Computed values

| Formula | Space group | Method | Density of states N(E) averaged over approximately E_F ± 0.2 eV [states/eV per atom] |
|---|---|---|---|
| MoAg | R-3m, rhombohedral | r2SCAN | 0.746 |